low quartz (silicon(IV) oxide), Sn on the Si site (SnSi) by r2SCAN with HSE06 band edges (remark: a charge may not be stable; such peaks were too low in GaN) → peak photon energy emitted if hole capture by the -1 charge state is radiative 4.12 eV